Formula	Case	Functional	Remark	Barrier to reach the tetragonal phase [meV per formula unit]
polar orthorhombic (Pca21) ZrO₂ with Ho on 12.5% of the cation sites and compensating vacancies on 3.12% of the O sites	unstressed, one Zr₂₈Ho₄O₆₂ SQS, uniform polarization inversion, polar → tetragonal → reversed polar	HSE06 on r2SCAN+rVV10 geometries	not checked against measurements; a more distorted form of the stress-free polar phase is lower; the reversed state isn't stable	7.3
polar orthorhombic (Pca21) Hf₀.₅Zr₀.₅O₂ with Ga on 12.5% of the cation sites and compensating vacancies on 3.12% of the O sites	ε = 0% (biaxial), (001) film, Hf₁₄Zr₁₄Ga₄O₆₂ SQS supercell, uniform P reversal along the tetragonal-mediated path	HSE06 on r2SCAN+rVV10 geometries	not checked against measurements; the tetragonal structure is distorted; the reversed state isn't stable	8.6
polar orthorhombic (Pca21) HfO₂ with Al on 12.5% of the cation sites and compensating vacancies on 3.12% of the O sites	ε = 0% (biaxial), (111) film, Hf₂₈Al₄O₆₂ SQS supercell, uniform P reversal along the tetragonal-mediated path	HSE06 on r2SCAN+rVV10 geometries	not checked against measurements; a more distorted form of the stress-free polar phase is lower; the tetragonal structure is distorted; the reversed state isn't stable	13.2
polar orthorhombic (Pca21) Hf0.5Zr0.5O2 with Y on 12.5% of the cation sites and compensating vacancies on 3.12% of the O sites	(001) film at 0% biaxial strain, one quasi-random Hf14Zr14Y4O62 cell, uniform polarization reversal through the tetragonal structure	HSE06 on r2SCAN+rVV10 geometries	not checked against measurements; the reversed state isn't stable	24.9
polar orthorhombic Hf₀.₅Zr₀.₅O₂ (No. 29) with 3.12% of the anions replaced by C and 3.12% of the O sites vacant to balance charge	unstressed, one Hf₁₆Zr₁₆C₂O₆₀ SQS, uniform polarization inversion, polar → tetragonal → reversed polar	r2SCAN+rVV10	not checked against measurements; the reversed state isn't stable	25.4
ZrO₂ (Pca2₁) doped with Ti at 12.5% of the cation sublattice	ε = +2% (biaxial), (001) film, Zr₂₈Ti₄O₆₄ SQS supercell, uniform P reversal along the tetragonal-mediated path	r2SCAN+rVV10	not checked against measurements; the tetragonal structure is distorted; the reversed state isn't stable	0.8